{"compound": "Ba3ZrNb2O9", "space_group": "P-3m1", "system": "Bi substituting for Nb, 25% Bi", "method": "DFT (PBE)", "electronic DOS in a window of about ±0.4 eV centered on the Fermi energy [states/eV per atom]": 0.143}
{"compound": "S4 Sn1 Ta1", "space_group": "P2/m, monoclinic", "system": "neutral vacancy on the sulfur sublattice (V_{S}) (next to 2 Sn and 1 Ta), supercell of 24 atoms", "method": "optB88-vdW", "electronic DOS in a window of about ±0.4 eV centered on the Fermi energy [states/eV per atom]": 0.262}
{"compound": "Pt1 Sc2", "space_group": "Pnma, orthorhombic", "system": "(001) face, film 12.4 angstroms in thickness", "method": "DFT (PBEsol)", "electronic DOS in a window of about ±0.4 eV centered on the Fermi energy [states/eV per atom]": 1.048}
{"compound": "Cu2NF", "space_group": "P-4m2", "method": "DFT (PBE)", "electronic DOS in a window of about ±0.4 eV centered on the Fermi energy [states/eV per atom]": 0.376}